{"formula": "amorphous InGaZnO4 surface with OH at an areal density of 6.9 nm⁻²", "case": "surface Ga atom (bonded to 5 O; 4.4 Å below the adsorbate-free surface's top heavy atom) beside reacted SiMe3Cl (split into C3H9Si (on O) and Cl (on In)), coverage 0.86 per nm²", "xc": "r2SCAN ΔSCF on r2SCAN+rVV10 geometries", "remark": "its lab check passed, but had no case like this; one small patch, and a learned potential made the glass; the surface is metastable, as it has a lower form; other products may be lower", "binding energy offset of the gallium 2p3/2 photoemission peak from the substrate's own peak [eV]": 0.31, "Ga 2p3/2 core-level shift excluding final-state screening, relative to the same line of the substrate [eV]": 0.17, "core-hole screening contribution to the Ga 2p3/2 BE shift relative to the substrate signal [eV]": 0.14}